Q: What does harmonic transition-state theory on RPBE//rev-vdW-DF2 give for the surface reaction AlClI₂_ads → AlClI_ads + I_ads on IrAl(110), Al/Ir termination?
A: The log10 k_fwd (s⁻¹) at 200 °C is 11.7, the log10 k_fwd (s⁻¹) at 300 °C is 11.8, the log10 k_fwd (s⁻¹) at 400 °C is 11.9, the log10 of the backward rate constant in site⁻¹ s⁻¹ at 300 °C and unit coverages is 11.3 and the log10 of the reaction probability per gas-surface collision at 300 °C is 0.0.

Task: estimate the harmonic transition-state theory on rev-vdW-DF2 result for SiH₂F(ads) → SiHF(ads) + H(ads) on Ni-terminated δ-Ni₂Si(100) (axes b < a < c) (remark: this method missed its lab check on barriers).
Answer: log10 k_fwd (s⁻¹) at 200 °C 10.5, log10 k_fwd (s⁻¹) at 300 °C 11.1, log10 k_fwd (s⁻¹) at 400 °C 11.5 and log10 of the backward rate constant in site⁻¹ s⁻¹ at 300 °C and unit coverages 13.1

Q: What does harmonic transition-state theory on RPBE//rev-vdW-DF2 give for the loss of Cl from Al(CH₃CH(CH₂)CH₃)2Cl* to form Al(CH₃CH(CH₂)CH₃)2* + Cl* on the RhAl(110) facet with a mixed aluminum–rhodium top layer (remark: an adsorbate has partly split)?
A: The log10 k_fwd (s⁻¹) at 200 °C is 11.7, the log10 k_fwd (s⁻¹) at 300 °C is 11.9 and the log10 k_fwd (s⁻¹) at 400 °C is 12.0.

Task: estimate the harmonic transition-state theory on RPBE//rev-vdW-DF2 result for the reaction MoH* → Mo* + H* on Si-terminated tetragonal MoSi2(112) (remark: the barrier may be too low, as DFT didn't follow the whole path).
Answer: log10 k_fwd (s⁻¹) at 200 °C 6.0, log10 k_fwd (s⁻¹) at 300 °C 7.3, log10 k_fwd (s⁻¹) at 400 °C 8.2 and log10 of the backward rate constant in site⁻¹ s⁻¹ at 300 °C and unit coverages 6.0

Task: estimate the harmonic transition-state theory on optB88-vdW//rev-vdW-DF2 result for CH₃CH* + O* → CH₃C* + OH* on Ru(0001) (remark: the same calculation in rev-vdW-DF2 missed its lab check on barriers).
Answer: log10 of the forward rate constant in site⁻¹ s⁻¹ at 200 °C and unit coverages -2.7, log10 of the forward rate constant in site⁻¹ s⁻¹ at 300 °C and unit coverages 0.1, log10 of the forward rate constant in site⁻¹ s⁻¹ at 400 °C and unit coverages 2.1 and log10 of the backward rate constant in site⁻¹ s⁻¹ at 300 °C and unit coverages -0.7

Task: estimate the harmonic transition-state theory on optB88-vdW//rev-vdW-DF2 result for the reaction between the adsorbates Ti(N(CH₃)₂)2Cl₂ and Al(CH₃)₂ that leaves Ti(N(CH₃)₂)2Cl and Al(CH₃)₂Cl bound to the aluminum-terminated (110) face of gamma-TiAl (remark: the same calculation in rev-vdW-DF2 missed its lab check on barriers).
Answer: log10 of the forward rate constant in site⁻¹ s⁻¹ at 200 °C and unit coverages 5.9, log10 of the forward rate constant in site⁻¹ s⁻¹ at 300 °C and unit coverages 6.9, log10 of the forward rate constant in site⁻¹ s⁻¹ at 400 °C and unit coverages 7.6 and log10 of the backward rate constant in site⁻¹ s⁻¹ at 300 °C and unit coverages 5.1

Q: What does harmonic transition-state theory on rev-vdW-DF2 give for the surface reaction Al(N(CH₃)₂)3(ads) + TaCl₅(ads) → Al(N(CH₃)₂)3Cl(ads) + TaCl₄(ads) on Al-terminated Al₃Ta(110) (remark: this method missed its lab check on barriers)?
A: The log10 of the forward rate constant in site⁻¹ s⁻¹ at 200 °C and unit coverages is -0.1, the log10 of the forward rate constant in site⁻¹ s⁻¹ at 300 °C and unit coverages is 2.3 and the log10 of the forward rate constant in site⁻¹ s⁻¹ at 400 °C and unit coverages is 3.9.

Q: What does harmonic transition-state theory on r²SCAN+rVV10//rev-vdW-DF2 give for the reaction Ti(CH3CH(CH3)O)3(NH)* → Ti(CH3CH(CH3)O)3* + NH* on N/Ti-terminated TiN(100) (remark: the same calculation in rev-vdW-DF2 missed its lab check on barriers)?
A: The log10 k_fwd (s⁻¹) at 200 °C is -12.4, the log10 k_fwd (s⁻¹) at 300 °C is -7.9, the log10 k_fwd (s⁻¹) at 400 °C is -4.7 and the log10 of the backward rate constant in site⁻¹ s⁻¹ at 300 °C and unit coverages is 8.5.

Task: estimate the harmonic transition-state theory on optB88-vdW//rev-vdW-DF2 result for CH₃CH₂I* dissociation to CH₃CHI* + H* at the (110) surface of molybdenum (remark: the same calculation in rev-vdW-DF2 missed its lab check on barriers; the path may rise further; only an estimate, as no saddle converged; a reactant or product has no intact minimum; further bonds break past the saddle).
Answer: log10 k_fwd (s⁻¹) at 200 °C 7.9, log10 k_fwd (s⁻¹) at 300 °C 8.5, log10 k_fwd (s⁻¹) at 400 °C 9.0 and log10 of the reaction probability per gas-surface collision at 300 °C 0.0

Task: estimate the harmonic transition-state theory on rev-vdW-DF2 result for the reaction Si3H8* + Cl* → SiH3SiH2SiH2* + HCl* on Si-terminated C54-TiSi2(111) precovered with 10.3 Cl per nm² (1.36 nm² cell) (remark: this method missed its lab check on clean surfaces' barriers; the surface itself rearranges; the layer rearranges into a lower form than its reference; an adsorbed state may be short-lived; it may split as it lands; the layer has a lower arrangement that the search missed; the barrier may be too high, as the path starts above the reactants' lowest state; may include a further rebuilding of the surface).
Answer: log10 of the forward rate constant in site⁻¹ s⁻¹ at 200 °C and unit coverages -20.3, log10 of the forward rate constant in site⁻¹ s⁻¹ at 300 °C and unit coverages -14.9 and log10 of the forward rate constant in site⁻¹ s⁻¹ at 400 °C and unit coverages -11.1

Task: estimate the harmonic transition-state theory on RPBE//rev-vdW-DF2 result for the reaction Ni(tmeda)Cl2* + Si* → Ni(tmeda)Cl* + SiCl* on Si-terminated NiSi2(111) (tmeda: tetramethylethylenediamine) (remark: further bonds break past the saddle).
Answer: log10 of the forward rate constant in site⁻¹ s⁻¹ at 200 °C and unit coverages 5.7, log10 of the forward rate constant in site⁻¹ s⁻¹ at 300 °C and unit coverages 6.9, log10 of the forward rate constant in site⁻¹ s⁻¹ at 400 °C and unit coverages 7.8 and log10 of the backward rate constant in site⁻¹ s⁻¹ at 300 °C and unit coverages -0.7

Task: estimate the harmonic transition-state theory on r²SCAN+rVV10//rev-vdW-DF2 result for CH₂CH(C)O* + O* → CHCH(C)O* + OH* on Rh(211) (remark: the same calculation in rev-vdW-DF2 missed its lab check on barriers; the slab's lower magnetic state isn't used).
Answer: log10 of the forward rate constant in site⁻¹ s⁻¹ at 200 °C and unit coverages -2.0, log10 of the forward rate constant in site⁻¹ s⁻¹ at 300 °C and unit coverages 0.7, log10 of the forward rate constant in site⁻¹ s⁻¹ at 400 °C and unit coverages 2.5 and log10 of the backward rate constant in site⁻¹ s⁻¹ at 300 °C and unit coverages 0.6

Q: What does harmonic transition-state theory on RPBE//rev-vdW-DF2 give for dissociation of adsorbed SiHN(CH₃)₂ into adsorbed SiN(CH₃)₂ and an adsorbed H atom on Si-terminated IrSi(011) (axes b < a < c) (remark: the saddle has no imaginary mode on a rigid slab)?
A: The log10 k_fwd (s⁻¹) at 200 °C is 6.5, the log10 k_fwd (s⁻¹) at 300 °C is 7.8, the log10 k_fwd (s⁻¹) at 400 °C is 8.8 and the log10 of the backward rate constant in site⁻¹ s⁻¹ at 300 °C and unit coverages is 11.2.

Q: What does harmonic transition-state theory on RPBE//rev-vdW-DF2 give for the reaction TaCl₅* + Si* → TaCl₄* + SiCl* on Si-terminated TaSi₂(10-12) (remark: the barrier may be far too high, as the path may not begin at the reactant's lowest pose)?
A: The log10 of the forward rate constant in site⁻¹ s⁻¹ at 200 °C and unit coverages is 2.7, the log10 of the forward rate constant in site⁻¹ s⁻¹ at 300 °C and unit coverages is 4.6, the log10 of the forward rate constant in site⁻¹ s⁻¹ at 400 °C and unit coverages is 5.9 and the log10 of the backward rate constant in site⁻¹ s⁻¹ at 300 °C and unit coverages is -0.3.

Task: estimate the harmonic transition-state theory on RPBE//rev-vdW-DF2 result for NH_ads + O_ads -> OH_ads + N_ads on t-WSi₂(112) (Si-terminated) (remark: the surface itself rearranges).
Answer: log10 of the forward rate constant in site⁻¹ s⁻¹ at 200 °C and unit coverages 8.4, log10 of the forward rate constant in site⁻¹ s⁻¹ at 300 °C and unit coverages 9.2 and log10 of the forward rate constant in site⁻¹ s⁻¹ at 400 °C and unit coverages 9.8

Q: What does harmonic transition-state theory on rev-vdW-DF2 give for the reaction Mo(NH2)Cp2* → MoCp2* + NH2* on Mo/N-terminated β-Mo2N(001) (remark: this method missed its lab check on barriers)?
A: The log10 k_fwd (s⁻¹) at 200 °C is 8.3, the log10 k_fwd (s⁻¹) at 300 °C is 9.2, the log10 k_fwd (s⁻¹) at 400 °C is 9.8 and the log10 of the backward rate constant in site⁻¹ s⁻¹ at 300 °C and unit coverages is 6.6.

Task: estimate the harmonic transition-state theory on RPBE//rev-vdW-DF2 result for the reaction Ta(N(CH3)2)3(NH)* + H* → Ta(N(CH3)2)2(NH)* + HN(CH3)2* on N-terminated ε-TaN(10-11) (remark: the saddle is only one stage's, and another may be higher; a much lower path may exist; DFT didn't follow the whole path).
Answer: log10 of the forward rate constant in site⁻¹ s⁻¹ at 200 °C and unit coverages -8.5, log10 of the forward rate constant in site⁻¹ s⁻¹ at 300 °C and unit coverages -4.8, log10 of the forward rate constant in site⁻¹ s⁻¹ at 400 °C and unit coverages -2.1 and log10 of the backward rate constant in site⁻¹ s⁻¹ at 300 °C and unit coverages -8.0

Task: estimate the harmonic transition-state theory on RPBE//rev-vdW-DF2 result for WOCl* dissociation to WCl* + O* at the (110) surface of tungsten.
Answer: log10 k_fwd (s⁻¹) at 200 °C 4.1, log10 k_fwd (s⁻¹) at 300 °C 5.7, log10 k_fwd (s⁻¹) at 400 °C 6.9 and log10 of the backward rate constant in site⁻¹ s⁻¹ at 300 °C and unit coverages 4.4

Task: estimate the harmonic transition-state theory on rev-vdW-DF2 result for the surface reaction CH₂OH_ads → HCHO_ads + H_ads on NiAl(110), Al/Ni termination (remark: this method missed its lab check on barriers).
Answer: log10 k_fwd (s⁻¹) at 200 °C 9.2, log10 k_fwd (s⁻¹) at 300 °C 9.8, log10 k_fwd (s⁻¹) at 400 °C 10.3 and log10 of the backward rate constant in site⁻¹ s⁻¹ at 300 °C and unit coverages 5.0

Task: estimate the harmonic transition-state theory on r²SCAN+rVV10//rev-vdW-DF2 result for the elementary step Ru(CH₃)Cl₃* + * → RuCl₃* + CH₃* on Al-terminated RuAl(100) (remark: the same calculation in rev-vdW-DF2 missed its lab check on barriers; further bonds break past the saddle).
Answer: log10 k_fwd (s⁻¹) at 200 °C -1.3, log10 k_fwd (s⁻¹) at 300 °C 1.1 and log10 k_fwd (s⁻¹) at 400 °C 2.9

Task: estimate the harmonic transition-state theory on RPBE//rev-vdW-DF2 result for the decomposition CH₂NH* → CH₂N* + H* over MnP-structured RhSi (011), Si termination, axes b < a < c.
Answer: log10 k_fwd (s⁻¹) at 200 °C 6.6, log10 k_fwd (s⁻¹) at 300 °C 8.0, log10 k_fwd (s⁻¹) at 400 °C 9.0, log10 of the backward rate constant in site⁻¹ s⁻¹ at 300 °C and unit coverages 6.4 and log10 of the reaction probability per gas-surface collision at 300 °C -3.5

Q: What does harmonic transition-state theory on optB88-vdW//rev-vdW-DF2 give for dissociation of adsorbed CHCCHCO into CCCHCO* and H* on Si-terminated CoSi₂(111) (remark: the same calculation in rev-vdW-DF2 missed its lab check on barriers)?
A: The log10 k_fwd (s⁻¹) at 200 °C is -0.6, the log10 k_fwd (s⁻¹) at 300 °C is 1.9, the log10 k_fwd (s⁻¹) at 400 °C is 3.7, the log10 of the backward rate constant in site⁻¹ s⁻¹ at 300 °C and unit coverages is 7.0 and the log10 of the reaction probability per gas-surface collision at 300 °C is 0.0.

Q: What does harmonic transition-state theory on r²SCAN+rVV10//rev-vdW-DF2 give for the reaction SiH3* → SiH2* + H* on Si/Ti-terminated Ti5Si3(0001) (remark: the same calculation in rev-vdW-DF2 missed its lab check on barriers; run without spin, with rev-vdW-DF2's change with spin added; the program warned about an electronic state)?
A: The log10 k_fwd (s⁻¹) at 200 °C is 6.2, the log10 k_fwd (s⁻¹) at 300 °C is 7.4, the log10 k_fwd (s⁻¹) at 400 °C is 8.2 and the log10 of the backward rate constant in site⁻¹ s⁻¹ at 300 °C and unit coverages is 1.4.

Task: estimate the harmonic transition-state theory on rev-vdW-DF2 result for the reaction Ni(iPr-amd)2* → Ni(CH3CH(CH3)NC(CH2)NCH(CH3)CH3)(iPr-amd)* + H* on Ni/Si-terminated NiSi(111) precovered with 2.6 H per nm² (1.54 nm² cell, iPr-amd: N,N'-diisopropylacetamidinate) (remark: this method missed its lab check on clean surfaces' barriers; the surface itself rearranges; the layer rearranges into a higher form than its reference, and a lower one may exist; may be too fast, as any rise to the separated fragments isn't counted).
Answer: log10 k_fwd (s⁻¹) at 200 °C 2.7, log10 k_fwd (s⁻¹) at 300 °C 4.4 and log10 k_fwd (s⁻¹) at 400 °C 5.6

Q: What does harmonic transition-state theory on r²SCAN+rVV10//rev-vdW-DF2 give for the reaction Cu(iPr-amd)* + H* → Cu* + HiPr-amd* on Al-terminated θ-CuAl2(001) (HiPr-amd: N,N'-diisopropylacetamidine, iPr-amd: N,N'-diisopropylacetamidinate) (remark: the same calculation in rev-vdW-DF2 missed its lab check on barriers; the saddle is only one stage's, and another may be higher; DFT didn't follow the whole path)?
A: The log10 of the forward rate constant in site⁻¹ s⁻¹ at 200 °C and unit coverages is -1.5, the log10 of the forward rate constant in site⁻¹ s⁻¹ at 300 °C and unit coverages is 1.0 and the log10 of the forward rate constant in site⁻¹ s⁻¹ at 400 °C and unit coverages is 2.8.

Q: What does harmonic transition-state theory on rev-vdW-DF2 give for the Langmuir–Hinshelwood step Zn(C₂H₅)(a) + H(a) → Zn(a) + C₂H₆(a) on the (111) face of Cu (remark: this method missed its lab check on barriers)?
A: The log10 of the forward rate constant in site⁻¹ s⁻¹ at 200 °C and unit coverages is -2.0, the log10 of the forward rate constant in site⁻¹ s⁻¹ at 300 °C and unit coverages is 0.6, the log10 of the forward rate constant in site⁻¹ s⁻¹ at 400 °C and unit coverages is 2.5 and the log10 of the backward rate constant in site⁻¹ s⁻¹ at 300 °C and unit coverages is -2.8.

Task: estimate the harmonic transition-state theory on r²SCAN+rVV10//rev-vdW-DF2 result for the reaction Ir(MeCp)(chd)* → Ir(cyclo[CH2CHCHCHCHCH])(MeCp)* + H* on Ir(111) precovered with 5.0 O per nm² (1.61 nm² cell, chd: 1,3-cyclohexadiene) (remark: the same calculation in rev-vdW-DF2 missed its lab check on clean surfaces' barriers; may be too fast, as any rise to the separated fragments isn't counted).
Answer: log10 k_fwd (s⁻¹) at 200 °C 8.8, log10 k_fwd (s⁻¹) at 300 °C 9.6 and log10 k_fwd (s⁻¹) at 400 °C 10.2

Task: estimate the harmonic transition-state theory on r²SCAN+rVV10//rev-vdW-DF2 result for dissociation of adsorbed MoOBr₄ into MoBr₄* and O* on Si-terminated Mo₃Si(110) (remark: the same calculation in rev-vdW-DF2 missed its lab check on barriers).
Answer: log10 k_fwd (s⁻¹) at 200 °C 7.9, log10 k_fwd (s⁻¹) at 300 °C 8.8, log10 k_fwd (s⁻¹) at 400 °C 9.4, log10 of the backward rate constant in site⁻¹ s⁻¹ at 300 °C and unit coverages 7.0 and log10 of the reaction probability per gas-surface collision at 300 °C 0.0

Task: estimate the harmonic transition-state theory on r²SCAN+rVV10//rev-vdW-DF2 result for the surface reaction CH₃CH_ads → CH₂CH_ads + H_ads on Al₃Sc(111), Al/Sc termination (remark: the same calculation in rev-vdW-DF2 missed its lab check on barriers).
Answer: log10 k_fwd (s⁻¹) at 200 °C 2.4, log10 k_fwd (s⁻¹) at 300 °C 4.3, log10 k_fwd (s⁻¹) at 400 °C 5.6 and log10 of the backward rate constant in site⁻¹ s⁻¹ at 300 °C and unit coverages 8.0

Q: What does harmonic transition-state theory on optB88-vdW//rev-vdW-DF2 give for the reaction COOH* → CO2* + H* on Si-terminated NbSi2(10-12) (remark: the same calculation in rev-vdW-DF2 missed its lab check on barriers)?
A: The log10 k_fwd (s⁻¹) at 200 °C is 6.8, the log10 k_fwd (s⁻¹) at 300 °C is 7.9 and the log10 k_fwd (s⁻¹) at 400 °C is 8.7.

Task: estimate the harmonic transition-state theory on r²SCAN+rVV10//rev-vdW-DF2 result for the reaction CH3NHCH2* → CH3NHCH* + H* on Al/Co-terminated CoAl(110) (remark: the same calculation in rev-vdW-DF2 missed its lab check on barriers; the slab's lower magnetic state isn't used).
Answer: log10 k_fwd (s⁻¹) at 200 °C 11.4, log10 k_fwd (s⁻¹) at 300 °C 11.8, log10 k_fwd (s⁻¹) at 400 °C 12.0 and log10 of the backward rate constant in site⁻¹ s⁻¹ at 300 °C and unit coverages 6.4